r²SCAN+rVV10 predicts that the reaction C2H5* → H* + C2H4(g) (β-hydride elimination; the group's β H atom goes to a surface As atom that is bonded to its site) at two bonded surface atoms (Al-C2H5 and bare As) on otherwise clean AlAs(110) surface (periodic surface cell, 1.36 nm²) has a formed H-As bond length in the final state (FS) of 1.51 angstrom.